crystal & case & theory & remark & mean bond length in cation layer 7 (counted from the polarization's positive face) [Å] & mean bond length in cation layer 8 (counted from the polarization's positive face) [Å] & mean bond length in cation layer 9 (counted from the polarization's positive face) [Å] & mean bond length in cation layer 10 (counted from the polarization's positive face) [Å] & mean bond length in cation layer 11 (counted from the polarization's positive face) [Å] & mean bond length in cation layer 12 (counted from the polarization's positive face) [Å] \\
\hline
a free-standing (001) film of 12 cation layers cut from polar orthorhombic (Pca21) HfO2 & polar axis c, bare, faces named by its polarization as cut & r2SCAN+rVV10 & not checked against measurements; the film left that phase as it relaxed, and what it became depends on the search; the phase may yet survive in DFT; a lower form may have been missed & 2.122 & 2.122 & 2.121 & 2.118 & 2.086 & 2.032 \\